formula  symmetry  case  functional  remark  result
lithium calcium germanide Li2CaGe  Fm-3m, #225  (110) face, 6.9 Å slab  r²SCAN  -  work function Φ 3.39 eV
ScNiCu  Cmcm  (100) surface, 7.9 Å film  HSEsol  doubtful: it includes the strain energy of another functional's geometry  surface energy 1.75 J/m2
ordered Mg0.125Cd0.625Hg0.25Te  Pm, #6  neutral vacancy on the Te sublattice (site 1 of 8), 32-atom host supercell  HSE06  -  density of states within about 0.4 eV of the Fermi energy 0.103 states/eV per atom
Ca5GaGe2  I4/mcm  neutral Ga vacancy, 32-atom cell, from the pure elements  rVV10  doubtful: it includes the strain energy of another functional's geometry  E_f 1.33 eV
Zr2Ir2NiCuAl2  P-4m2, #115  -  HSEsol  -  elastic constant C33 221.0 GPa; elastic constant C44 65.13 GPa; Poisson's ratio (Voigt–Reuss–Hill average) 0.408
calcium tin oxide Ca3Sn2O7  Cmc2_1, #36  S substitutional on O (next to 2 Ca and 2 Sn), 1 in every 14 substituted  r²SCAN  -  substitution energy 3.42 eV
titanium phosphide Ti5P3  P6_3/mcm, #193  -  LDA  -  density of states within about 0.4 eV of the Fermi energy 0.882 states/eV per atom
intermetallic FePt5  P-62m, #189  (10-10) face, 12.4 Å slab  PBEsol  -  surface energy 2.37 J/m2
baddeleyite (zirconia)  -  Zn substitutional on Zr, 1 in every 8 substituted  PBEsol  -  substitution energy 10.54 eV
intermetallic W2Ru5Co  Amm2, #38  Zr substitutional on W (site 1 of 2), 1 in every 8 substituted  HSE06  doubtful: it includes the strain energy of another functional's geometry  substitution energy 0.01 eV
ordered Sr2PtCd3Al0.5Ga3.5  I-42m, #121  -  MS1  -  theoretical energy band gap 0.00 eV
tin titanium oxide Sn2TiO4  P4_2/mbc, #135  Na substitutional on Sn, 1 in every 8 substituted  r²SCAN  -  substitution energy -0.53 eV